Calculated properties

When SnGeSi in C2/m (-0.8% biaxial strain in the (100) plane) is calculated with DFT (r2SCAN), the volume is 25.2 Å³ per atom.
We ran v2-sregTM on TiCu in P2₁/m, No. 11 (on the lattice of TiPt) and found that its net magnetization is 0.41 Bohr magnetons per atom.
We ran DFT-PBEsol on PdNiGa₂ in P4/mmm, No. 123 and found that its E_f is -0.50 eV atom⁻¹.
When Li2GaVO4 in I-4 is calculated with DFT-PBEsol, the net magnetization is 0.25 Bohr magnetons per atom.
We ran DFT-PBEsol on Ga₃AlN₃Sb in Cm, No. 8 (+2.4% biaxial strain in the (001) plane) and found that its density of electronic states g(E) within roughly 0.2 eV on either side of the Fermi level is 0.037 states/eV per atom, its E_strain is 7.573 meV atom⁻¹ and its average of the two in-plane principal stresses (tension taken as positive) is 3.454 GPa.
When potassium hexachloroplumbate (K₂PbCl₆) in P3̄m1, No. 164 is calculated with DFT (r2SCAN), the lowest optical-branch frequency at the BZ center (negative for an imaginary mode) is -49.38 cm-1.
When Sr₂PtZn in R3m, No. 160 is calculated with OFR2, the volume is 32.2 Å³ per atom.
When BaSrAg in I4mm, No. 107 is calculated with PET-MAD-S 1.6 (machine-learned potential), the elastic stiffness c44 is 9.79 GPa, the Hill-averaged Poisson ratio is 0.264, the polycrystalline longitudinal sound velocity is 2.728 km/s, the vt (polycrystal) is 1.544 km/s and the θD from the mean sound velocity is 149.0 K.
We ran DFT-PBEsol on Ca₅Au₂O₈ in I4/mmm, No. 139 and found that its elastic stiffness c44 is 14.18 GPa.
When CdGaSbTe in R3m (on the lattice of HgGaSbTe) is calculated with evGW0@r²SCAN, the calculated band gap is 0.81 eV.
When Ba₂InPO₆ in Fm3̄m, No. 225 is calculated with DFT (r2SCAN), the D_calc is 6.936 g/cc, the average nearest-neighbour interatomic distance is 2.012 Å, the unit-cell parameter a is 7.908 Å and the mean P-site bond distance (CN = 6) is 1.759 Å.
When SrAlGa4 in P6/mmm is calculated with DFT (r2SCAN), the E_f is -0.27 eV atom⁻¹.
When NaAgPtF₆ in P312, No. 149 is calculated with DFT-PBEsol, the E_f is -1.62 eV atom⁻¹.
When Ca₂Rh₃As in R3̄m, No. 166 is calculated with DFT (r2SCAN), the ρ0λ along c is 14.33 10⁻¹⁶ Ω m².
We ran DFT-PBEsol on CdTl₄Sb₄Se in R3m, No. 160 (remark: without LO-TO splitting) and found that its highest phonon wavenumber at q = 0 (without LO–TO splitting) is 157 cm-1.
When Nb2AlC MAX phase in P63/mmc is calculated with hybrid DFT (HSE06), the lowest optical-branch frequency at the BZ center (negative for an imaginary mode) is 86.87 cm-1.